Computed values

V5Mo in P-3m1; r2SCAN; average DOS within approximately ±0.2 eV of the Fermi level 1.391 states/eV per atom
GeSi5C2 in Amm2, at 4.5 GPa; GFN1-xTB (tight binding); wavenumber of the lowest-lying optical phonon at the Brillouin zone centre (negative if imaginary) 50.42 cm⁻¹